Calculations on AlEt3 adsorbed on hydroxylated hexagonal La2O3(0001), with 10.0 OH per nm² (coverage 0.83 per nm², intact) with r²SCAN+rVV10 (remark: one of several forms of this termination; the surface is metastable, as it has a lower form) yield a minimum Al-O distance between adsorbate Al and surface O of 1.84 Å and a largest Δd(Al-C) on adsorption of 0.053 Å.
Calculations on SrTiO3 perovskite ((001) film clamped to the lattice of SrIrO3, space group Ima2, pseudocubic axes a ≤ b) with LDA (remark: not checked against measurements; its symmetry isn't settled) yield a lattice parameter along the a axis of 3.894 Å, a lattice parameter b of 3.894 Å, a c lattice parameter of 3.823 Å, a V/Z of 57.97 Å^3 and an average cation–anion–cation bond angle between linked octahedra of 169.4 deg.
With TASK on r²SCAN geometries, we obtain for SiGe:Sn (F-43m, N_Sn = 2.2×10²⁰ cm⁻³, 0.926% of Ge sites) (ordered alloy, periodic array of neutral dopants, at the undoped r2SCAN lattice, no spin-orbit coupling) (remark: not checked against measurements) a calculated intrinsic band gap of the host material of 1.105 eV and a calculated occupied–unoccupied gap of the doped cell on the sampled k-grid of 1.093 eV.
With PBEsol (partly with r²SCAN force constants) + T-matrix and Boltzmann transport, we obtain for a Mg interstitial (Mg_i) in β-Si3N4 (space group P63/m) (charge +2, no free-carrier scattering, 1e20 defects/cm³, 300 K, relaxation-time approximation) (remark: the same calculation in r2SCAN missed its lab check on dopants that give free carriers; the defect's scattering is probably a little low; this method makes the pure crystal's conductivity far too high; rough, as an atom is too loosely held to be harmonic) a phonon frequency at 50% cumulative lattice thermal conductivity of 4.3 THz and a phonon mean free path ℓ at which the normalised accumulated κ is 50% of 210 nm.
Calculations on the reaction AsH3(g) → AsH2* + H* (dissociative adsorption) at the two atoms of one dimer (bare Si and bare Si) on clean Si(001)-2×1 having a lone antimony atom in the subsurface position just under the site (2.36 nm² cell) with r²SCAN+rVV10 (remark: this method missed its lab check on barriers; its electronic state is in doubt) yield an Ea from the adsorbed state of 0.69 eV.
With one-shot HSE06 on r²SCAN+rVV10 orbitals and geometries, we obtain for a vacuum-separated Hf0.5Zr0.5O2 (001) slab containing 3 cation planes and constructed from the non-centrosymmetric orthorhombic structure (space group Pca2_1) (polar axis c, Hf and Zr in alternate planes, 1×2 cell, with 1 × (O²⁻ added on the positive face and O²⁻ taken off on the negative face) per 53 Å² cell, faces named by its polarization as cut) (remark: not checked against measurements; the film left that phase as it relaxed, and what it became depends on the search) a surface excess energy per unit area relative to the parent crystal, averaged over both sides of 1.316 J/m2, an energy with respect to the bulk monoclinic (P21/c) phase of 790.5 meV per cation and an energy of the modified slab minus that of the bare slab, per pair of charges added to the faces of -5.567 eV.
Calculations on an O atom (in C4H10AlO; bonded to C and Al) of the adsorbed product of the step Si-H* + AlMe2(OiPr) → Si-AlMe(OiPr)* + CH4 on Si(100)-(2×1) with the dangling bond of every dimer atom saturated by one H (coverage 0.85 per nm²) with r²SCAN ΔSCF on r²SCAN+rVV10 geometries (remark: its lab check passed, but had no case like this; the product may have lower forms) yield a BE(O 1s) relative to E_vac of the surface prior to adsorption (single-line experimental calibration) of 535.78 eV.
Calculations on scandium copper silicide (Sc3Cu4Si4) (space group Immm) (r2SCAN structure, axes a < b < c) with r2SCAN yield a G/A (ballistic) across (001) of 0.184 ×10¹⁵ S/m², a G/A (ballistic) across (100) of 0.307 ×10¹⁵ S/m², a G/A (ballistic) across (010) of 0.264 ×10¹⁵ S/m², a G/A (ballistic) across (110) of 0.315 ×10¹⁵ S/m², a G/A (ballistic) across (101) of 0.299 ×10¹⁵ S/m² and a G/A (ballistic) across (011) of 0.262 ×10¹⁵ S/m².
Calculations on splitting of SiI3CH2CHCH2* into CH2CHCH2* + SiI3* on the mixed cobalt/silicon-terminated CoSi(100) surface with RPBE//rev-vdW-DF2 (remark: not checked against measurements) yield a reaction energy for separately adsorbed reactants and products of -1.21 eV.
With B3LYP-D4/C-PCM, we obtain for the second transition state for cleavage of the Ge–O bond in the GeO2 cluster model GeF3-OGe(OH)3 by HF2⁻ in water (3 further explicit waters, etchant at 1 mol/L, associative path; at this point: Ge-O forms) a Ge–O distance to the leaving group of 1.799 Å, a modulus of the imaginary frequency ωi of 72 cm⁻¹, a length of the forming Ge–O bond of 3.204 Å and an angle between the forming bond and the leaving-group bond of 72 deg.
Calculations on the dissociation step Mo(NH)Cl3(ad) → MoCl3(ad) + NH(ad) on β-Mo2N(001) with mixed Mo/N termination with harmonic transition-state theory on rev-vdW-DF2 (remark: this method missed its lab check on barriers; the program warned about an electronic state; a much lower path may exist) yield a log10(k1/s⁻¹), forward step, T = 200 °C of -1.4, a log10(k1/s⁻¹), forward step, T = 300 °C of 1.0 and a log10(k1/s⁻¹), forward step, T = 400 °C of 2.8.
With HSE06, we obtain for Pca21-phase HfO2 doped with 3.12% La and 3.12% Al (cation-site basis) and containing 1.56% compensating O vacancies (O-site basis) (stress-free, one quasi-random Hf30LaAlO63 cell, single domain, axis 1 the long one and 3 along the polarization as counted from fluorite) (remark: not checked against measurements) a piezoelectric coefficient d33 of -2.1 pm/V, a piezoelectric coefficient d31 of -3.3 pm/V, a piezoelectric coefficient d32 of -2.3 pm/V, a piezoelectric coefficient d15 of -3.3 pm/V, a piezoelectric coefficient d24 of 4.5 pm/V and a d33,f (clamped film, along c) of -3.67 pm/V.
With r²SCAN+rVV10 + SOC, we obtain for free-standing monolayer 1T-SnSe2 (remark: such values missed their lab check) a valence band edge position relative to vacuum of -6.29 eV.
Calculations on the isolated neutral B–Ti diatomic system (lowest electronic state found, relative to the separate atoms) with scalar-relativistic CCSD(T) (remark: not checked against measurements) yield an interatomic potential at 0.35 Å of 725.4 eV, an interatomic potential at 0.4 Å of 520.4 eV, an interatomic potential at 0.45 Å of 386.4 eV, an interatomic potential at 0.5 Å of 294.1 eV, an interatomic potential at 0.6 Å of 174.0 eV and an interatomic potential at 0.7 Å of 100.7 eV.
Calculations on an In atom (bonded to 4 O at 2.05 to 2.07 Å) in amorphous In-Ga-Zn oxide (In:Ga:Zn = 2:3:1) (defect-free, quenched sample 2) with r²SCAN with semicore states (remark: such values missed their lab check, which had only other elements; a learned potential made the glass) yield a quadrupole coupling constant C_Q of ¹¹⁵In of -217 MHz.
With RPBE, we obtain for a 5-atom Ni cluster on Ru(0001), with a quarter layer of O in hcp hollows (2×2) (lowest form found, unreacted with the surface) (remark: the same calculation in r2SCAN+rVV10 missed its lab check; rests on an intact structure that is metastable against reacting with the surface) an island binding energy per atom with respect to well-separated adatoms (> 0 if bound) of 0.42 eV, a ΔE for detaching one adatom to infinite separation on the surface of 0.52 eV, an energy per atom relative to the bulk metal of 0.68 eV, a cluster binding energy per atom with respect to atoms in vacuum (> 0 if bound) of 3.45 eV and a fragmentation energy, N → 3 + 2 atoms, both fragments adsorbed of 0.94 eV.
Calculations on Al5Mo (space group R-3c) (0.2 at.% excess Mo) with r²SCAN + dilute-defect thermodynamics (remark: this method missed its lab check on diffusion in compounds; a lower path may exist) yield an effective activation energy of Al interstitial diffusion along the c axis at 300 °C (formation + migration) of 5.56 eV and an effective activation energy of Mo interstitial diffusion along the c axis at 300 °C (formation + migration) of 5.75 eV.
Calculations on the extrinsic stacking fault on (1 1 1) with displacement vector 1/6[1 1 -2] on each of two planes in fcc Au with r2SCAN (remark: not checked against measurements) yield a stacking fault energy of 0.033 J/m².
Calculations on the reaction SiH2(NEt2)2 → SiH(NEt2)2* + H* (SiH2(NEt2)2 = bis(diethylamino)silane) at a full inhibitor layer of aniline (bound by aniline → C6H6N* + ½ H2; 2.6 per nm²) on bare Mo(110) (1.54 nm² cell, gas at 10 Pa) with transition-state theory on rev-vdW-DF2//r²SCAN+rVV10 (remark: not checked against measurements; with estimated vibrations) yield a decadic logarithm of the rate coefficient in s⁻¹ for reaction out of the adsorbed state at 250 °C of -4.0.
Calculations on gaseous InMePh (name: methyl(phenyl)indium) with PBE0-D3(BJ)//ωB97X-D3(BJ) (remark: not checked against measurements) yield a vertical ionization energy of 6.81 eV, an AIE of 5.74 eV, a VEA of 0.99 eV, an adiabatic electron affinity Eea of 1.45 eV and a VDE (anion) of 1.74 eV.
Calculations on H loss from cyclo[CH(O)CHCH2CHCHCH]* to the surface, giving cyclo[CCH(O)CHCH2CHCH]* + H*, on Ir(211) with harmonic transition-state theory on RPBE//rev-vdW-DF2 yield a log10(k1/s⁻¹), forward step, T = 200 °C of -1.4, a log10(k1/s⁻¹), forward step, T = 300 °C of 1.1, a log10(k1/s⁻¹), forward step, T = 400 °C of 2.9 and a log10 of the backward rate constant in site⁻¹ s⁻¹ at 300 °C and unit coverages of 5.1.
Calculations on an In atom (bonded to 5 O at 2.04 to 2.24 Å) in a-InGaZnO (In:Ga:Zn = 3:1:2) (defect-free, quenched sample 4) with r²SCAN with semicore states (remark: such values missed their lab check, which had only other elements; a learned potential made the glass) yield a quadrupole coupling constant C_Q of ¹¹⁵In of 362 MHz.
With r²SCAN-D4//ωB97X-D3(BJ), we obtain for the gas-phase ion-pair formation e⁻ + ZnCp → Zn⁺ + Cp⁻ + e⁻ (remark: not checked against measurements) a 0 K thermochemical limit for the reaction of 8.51 eV.
With PW6B95-D3(BJ)//ωB97X-D3(BJ), we obtain for the gas-phase protolysis WOCl4 + (CH3)2NNH2 → WO(CH3N(CH3)NH)Cl3 + HCl (remark: the same calculation in ωB97M-V missed its lab check on activation energies) a Δ‡H at 298 K (singlet PES, referenced to separated reactants) of -28.0 kJ/mol.
With B2GP-PLYP-D3(BJ)//ωB97X-D3(BJ), we obtain for the gas-phase electron-impact dissociative ionization TiF2(NH3) + e⁻ → NH3⁺ + TiF2 + 2e⁻ (remark: not checked against measurements) a 0 K thermochemical limit for the reaction of 11.26 eV.
Calculations on a Ta interstitial (Ta_i) in h-BN with r²SCAN+rVV10 with HSE06 band edges (remark: a lower state may be missing) yield a most positive stable charge of 2 e and a minimum stable charge state of -1 e.
Calculations on an In atom (bonded to 6 O; 2.93 Å from the defect) at interstitial H (charge +1; as a hydroxyl; nearest metals Zn at 2.3 Å, In at 2.6 Å, Ga at 2.7 Å, In at 2.7 Å and In at 2.9 Å) in a-InGaZnO (In:Ga:Zn = 4:1:1) with HSE06 on r²SCAN geometries (remark: such values missed their lab check, which had only other elements; a learned potential made the glass; includes a lasting rearrangement of the glass) yield a quadrupole coupling constant C_Q of ¹¹⁵In of -244 MHz.
With optB88-vdW//rev-vdW-DF2, we obtain for the reaction SiF2N(CH3)2* → SiFN(CH3)2* + F* on Si-terminated PtSi(011) (axes b < a < c) (remark: the same calculation in rev-vdW-DF2 missed its lab check) an activation energy from the adsorbed reactant of 1.00 eV.
With r2SCAN, we obtain for a Zn atom (bonded to 4 O; 3.10 Å from the defect) at interstitial H (charge -1; as H on metal; nearest metals Ga at 1.6 Å, In at 2.9 Å, Zn at 2.9 Å, In at 3.1 Å and Zn at 3.1 Å) in InGaZnO4 in a low-density amorphous state at 4.75 g/cm³ (remark: not checked against measurements; a learned potential made the glass; the structure isn't a minimum in HSE06; usually not the lowest form at this charge; includes a lasting rearrangement of the glass; without the cell's charged background, about 0.2 eV higher per unit of positive charge; with the core hole its sign may differ) a Zn 1s XPS binding energy shift (initial-state approximation) referenced to the mean of all Zn sites in the defect-free film of -0.49 eV and an initial-state zinc 1s core-electron binding energy minus that of the same atom without the defect of -0.07 eV.
Calculations on CO adsorbed on amorphous HfO2 (F: 6.7 nm⁻²) (coverage 0.84 per nm², intact) with r²SCAN+rVV10 (remark: one small patch, and a learned potential made the glass; the surface is metastable, as it has a lower form) yield an E_def(surface) of 0.10 eV, an E(adsorbate in adsorbed geometry) − E(relaxed free adsorbate) of 0.00 eV, an adsorbate-surface interaction energy relative to the deformed fragments of -0.73 eV, a ΔEc,nl on adsorption (nonlocal dispersion term) of -0.10 eV, a ΔZPVE upon adsorption of 0.06 eV and a highest normal-mode wavenumber of the adsorbate in the harmonic approximation of 2263 cm⁻¹.
Calculations on rutile-structured TiO2 with 1 lead substituted for titanium and 1 missing oxygen atom per 12 formula units (lowest arrangement found, stress-free, space group Pm, the ideal rutile cell's axes a ≤ b, single domain at 0 K and fixed strain) with r²SCAN+rVV10 with PBEsol's Born charges and ε∞ (remark: this method missed its lab check; the rutile cell is partly reconstructed; the rutile cell can't hold a distortion that may lower it; the cell is polar, so this may be a frozen ferroelectric's response; undoped rutile TiO2 comes out much too soft) yield an average static dielectric constant of 108, an a-axis static dielectric constant of 78.6, a static relative permittivity along the b axis of 78.6 and a static dielectric constant along c of 166.
Calculations on one Pt atom on suspended single-layer 1H-WSe2 with a pair of neighbouring V_Se in the upper face with HSE06+rVV10 on r²SCAN+rVV10 geometries (remark: the same calculation in r2SCAN+rVV10 missed its lab check; the path crosses beside the opening) yield a saddle-point energy for passing through, measured from the free-atom limit of -1.37 eV and a ΔETS for passing through the sheet (ref. adatom on pristine sheet) of 1.21 eV.